Task: estimate the r²SCAN+D3(BJ) result for tetragonal La2TiNbGe2 (space group P-4m2).
Answer: electronic density of states near the Fermi level (within about 0.2 eV) 0.860 states/eV per atom

Q: What does LDA+SOC give for rhombohedral AuSn2 (space group R-3m)?
A: The electronic density of states near the Fermi level (within about 0.2 eV) is 0.384 states/eV per atom and the mean carrier speed at the Fermi energy is 9.808 10⁵ m/s.

Q: What does r2SCAN give for HfZrSe2Te2 (space group P3m1)?
A: The electronic density of states near the Fermi level (within about 0.2 eV) is 0.099 states/eV per atom.

Q: What does PBEsol+SOC give for Au3AgZn2 (space group P4/mmm)?
A: The electronic density of states near the Fermi level (within about 0.2 eV) is 0.274 states/eV per atom.

Task: estimate the LDA result for tetragonal Sc2AuIn (space group P4/mmm).
Answer: electronic density of states near the Fermi level (within about 0.2 eV) 0.830 states/eV per atom

Task: estimate the rVV10 result for orthorhombic manganese tetraboride (space group Pnnm).
Answer: electronic density of states near the Fermi level (within about 0.2 eV) 0.170 states/eV per atom, electron spin polarization in an energy window around EF -20.35 % and maximum site-projected spin moment 0.563 Bohr magnetons

Task: estimate the HSE06 result for orthorhombic BaAlIn2Ge (space group Imm2).
Answer: electronic density of states near the Fermi level (within about 0.2 eV) 0.275 states/eV per atom, GH 21.49 GPa, VRH-averaged elastic modulus E 55.72 GPa, Poisson's ratio from the Hill-averaged bulk and shear moduli 0.296, longitudinal sound speed in the polycrystalline material 3.586 km/s and polycrystalline transverse sound velocity 1.929 km/s

Task: estimate the HSE06 result for tetragonal CaZn2Ga4 (space group I4/mmm).
Answer: electronic density of states near the Fermi level (within about 0.2 eV) 0.263 states/eV per atom

Q: What does HSE06 give for hexagonal CaCuSi2 (space group P6_3/mmc) (remark: doubtful: the k-mesh, or the interpolation on it, may be too coarse)?
A: The electronic density of states near the Fermi level (within about 0.2 eV) is 0.222 states/eV per atom.

Q: What does PBEsol give for ZrAuAg2 (space group I4/mmm)?
A: The electronic density of states near the Fermi level (within about 0.2 eV) is 0.598 states/eV per atom, the mean carrier speed at the Fermi energy is 4.170 10⁵ m/s, the GH is 43.41 GPa, the VRH-averaged elastic modulus E is 118.3 GPa, the second-order elastic constant C11 is 183.4 GPa and the second-order elastic constant C12 is 123.8 GPa.

Task: estimate the LDA (VWN) result for face-centered cubic zinc.
Answer: electronic density of states near the Fermi level (within about 0.2 eV) 0.303 states/eV per atom and mean carrier speed at the Fermi energy 14.77 10⁵ m/s

Task: estimate the r2SCAN result for hexagonal La2LiCuSi2 (space group P-6m2).
Answer: electronic density of states near the Fermi level (within about 0.2 eV) 0.147 states/eV per atom

Q: What does PBEsol give for monoclinic Ti2VMoC4 (space group P2/m)?
A: The electronic density of states near the Fermi level (within about 0.2 eV) is 0.390 states/eV per atom, the GH is 218.8 GPa, the VRH-averaged elastic modulus E is 530.5 GPa, the Poisson's ratio from the Hill-averaged bulk and shear moduli is 0.212, the longitudinal sound speed in the polycrystalline material is 9.778 km/s and the polycrystalline transverse sound velocity is 5.908 km/s.

Task: estimate the r2SCAN result for hexagonal InYAl (space group P6_3/mmc).
Answer: electronic density of states near the Fermi level (within about 0.2 eV) 0.386 states/eV per atom

Task: estimate the PBEsol result for orthorhombic LaZnAl (space group Imm2) (+2% (001) biaxial strain).
Answer: electronic density of states near the Fermi level (within about 0.2 eV) 0.442 states/eV per atom, strain energy 5.869 meV per atom and average in-plane stress (tensile positive) 2.165 GPa

Q: What does r2SCAN give for hexagonal SrAuAg (space group P-6m2)?
A: The electronic density of states near the Fermi level (within about 0.2 eV) is 0.326 states/eV per atom, the mean carrier speed at the Fermi energy is 7.642 10⁵ m/s, the orientationally averaged unscreened plasma frequency is 5.018 eV, the basal-plane Drude plasma energy ħω_p is 5.473 eV, the c-axis unscreened plasma energy is 3.954 eV and the (ρλ)_avg over directions is 18.00 10⁻¹⁶ Ω m².

Task: estimate the MS0 result for Ba2Sr3Pd (space group Immm) (-0.8% biaxial strain in the (001) plane).
Answer: electronic density of states near the Fermi level (within about 0.2 eV) 0.899 states/eV per atom, strain energy 0.793 meV per atom and average in-plane stress (tensile positive) -0.252 GPa

Task: estimate the WC result for tetragonal SrCaRh2Ge2 (space group P4mm).
Answer: electronic density of states near the Fermi level (within about 0.2 eV) 0.612 states/eV per atom

Q: What does TM give for WPtAg (space group P4/nmm) (-1.2% biaxial strain in the (001) plane)?
A: The electronic density of states near the Fermi level (within about 0.2 eV) is 0.440 states/eV per atom, the strain energy is 6.328 meV per atom and the average in-plane stress (tensile positive) is -5.153 GPa.

Q: What does rev-vdW-DF2 give for tetragonal SrPt2ZnAl (space group I-4m2)?
A: The electronic density of states near the Fermi level (within about 0.2 eV) is 0.412 states/eV per atom.

Task: estimate the r²SCAN+SOC result for monoclinic PtAl3 (space group P2_1/m).
Answer: electronic density of states near the Fermi level (within about 0.2 eV) 0.308 states/eV per atom

Q: What does r2SCAN give for tetragonal SrNiRuGe2 (space group I-4m2) (+3% equibiaxial strain in (001), other strain components zero)?
A: The electronic density of states near the Fermi level (within about 0.2 eV) is 0.457 states/eV per atom, the strain energy is 24.22 meV per atom and the average in-plane stress (tensile positive) is 6.244 GPa.

Q: What does PBEsol+SOC give for cubic Gd3ScO (space group Pm-3m) (-1.2% (001) biaxial strain) (remark: not the ground state)?
A: The electronic density of states near the Fermi level (within about 0.2 eV) is 1.032 states/eV per atom, the maximum site-projected spin moment is 6.817 Bohr magnetons and the max. abs. orbital moment on a single atom is 0.057 Bohr magnetons.

Task: estimate the PBEsol result for BaAg2Sn2 (space group I4/mmm) (+0.75% biaxial strain in the (100) plane).
Answer: electronic density of states near the Fermi level (within about 0.2 eV) 0.367 states/eV per atom, strain energy 1.072 meV per atom and average in-plane stress (tensile positive) 0.869 GPa